interstitial O<sub>2</sub> in amorphous Ga-Zn-O (Ga:Zn = 1:2), at a site beside a void where it rests at charge 0 as a triplet O2 molecule, with O bonded to no metal, and O bonded to Zn at 2.48 Å, Fermi level at the conduction band minimum, against O2 gas by HSE06 (remark: a learned potential made the glass; not checked against measurements, and a related check on crystals missed; without dispersion; one site in one model) => E^f (q = -1) -0.40 eV
HfPdSi (Pnma), r2SCAN structure, axes b < a < c by PBEsol (remark: its Fermi surface is small, so slight doping could change this greatly) => v<sub>F</sub> (Fermi-surface average) 3.60 ×10⁵ m/s
SiH(CH<sub>3</sub>)<sub>3</sub>* on Ni(111) by optB88-vdW//rev-vdW-DF2 (remark: the same calculation in rev-vdW-DF2 missed its lab check on binding energies) => harmonic free energy of adsorption at 10 Pa and 200 °C 0.54 eV, harmonic free energy of adsorption at 10 Pa and 300 °C 0.76 eV, harmonic free energy of adsorption at 10 Pa and 400 °C 0.97 eV
amorphous HfO2 with 6.7 OH per nm², bis(cyclopentadienyl)dimethylhafnium adsorbed on a full inhibitor layer of acetic acid (bound by AcOH + OH* → C2H3O2* + H2O; 6.7 per nm²), 1.19 nm² cell, gas at 10 Pa by transition-state theory on HSE06-D3(BJ)//r2SCAN+rVV10 (remark: not checked against measurements; one patch of a glass that a learned potential made; with estimated vibrations) => lg θ<sub>eq</sub> for molecular adsorption at 250 °C, with no reactions considered -6.8
hydroxyl-covered (0001) face of alpha-Al<sub>2</sub>O<sub>3</sub> bearing 15.3 bridged OH groups per square nanometre, surface O atom (bonded to H and 2 Al, and to Ti of the adsorbate; donating 2 H bonds to O; level with the adsorbate-free surface's top heavy atom; one of 3 alike) beside intact adsorbed TiI4, coverage 0.73 per nm² by r2SCAN+rVV10 => length of the O–H bond 0.99 Å, minimum O–Al bond length 1.92 Å, d<sub>max</sub>(O–Al) 2.00 Å, d(O–Ti_ads) 2.18 Å, closest H···O contact among donated hydrogen bonds 2.02 Å
Si(001)-(2×1):Cl, reaction Ge2H6(g) + Cl* → GeH3* + GeH3Cl(g) (exchange with a surface group; the two bonds swap partners) at a surface Ge atom next to Ge, 2.36 nm² cell by r2SCAN+rVV10 => ZPE contribution to the surface reaction barrier E<sub>a</sub>, referenced to the adsorbed reactant -0.02 eV, zero-point vibrational contribution to the energy of the activated complex, relative to the separated reactants -0.01 eV, ΔZPE_ads before reaction 0.01 eV, change in the reaction energy on including ZPE, for separated reactants going to separated products 0.02 eV
palladium (Pd) (Fm-3m, no. 225), N bound to a monovacancy, N next to 5 Pd by r2SCAN (remark: run without spin, though r2SCAN would give the crystal moments) => net Bader charge of nitrogen -0.66 e, volume of the N atom's Bader basin 8.2 Å3
supported Ir_5 cluster on a single layer of MoTe<sub>2</sub>, unreacted with the surface by r2SCAN+rVV10 (remark: this method missed its lab check; the flat form isn't level) => energy of the heaped or upright form less the flat-lying form -1.29 eV
B3 aluminium antimonide, Zn at an interstitial site (Zn<sub>i</sub>) by r2SCAN+rVV10 with HSE06 band edges (remark: a lower state may be missing; such peaks were too low in GaN) => PL peak position for radiative electron capture by the +1 charge state 1.06 eV
amorphous InGaZnO4 of low density (5.53 g/cm³), O atom (bonded to 1 In, 1 Ga and 2 Zn at 1.91 to 2.15 Å), defect-free, quenched sample 5 by r2SCAN with semicore states (remark: such values missed their lab check; a learned potential made the glass) => ¹⁷O C_Q 2.06 MHz
surface reaction RuCl₄* + H* → RuCl₃* + HCl* on the Ru/Si-terminated (110) surface of CsCl-type RuSi by rev-vdW-DF2 (remark: this method puts whole depositions too far uphill) => ΔE<sub>r</sub> (each adsorbed species calculated separately) 0.75 eV
gas-phase reaction CH3CHCHC(CH3)O → CH3C(O)CHCHCH2 + H by r2SCAN+rVV10//PBE0-D3(BJ) (remark: not checked against measurements) => molar enthalpy of reaction at 298 K 329.0 kJ mol⁻¹